Simulation summary

Na/Nb co-doped CaTiO3 perovskite (4 Na replacing Ca and 4 Nb replacing Ti per 8 f.u.), one quasi-random realization, no residual stress by r²SCAN+rVV10 (remark: not checked against measurements; the perovskite cell's tilts and polarity may come from its cation order) -> E_form from 0.5 perovskite-type CaTiO3 and 0.5 perovskite-type NaNbO3 50.4 meV per formula unit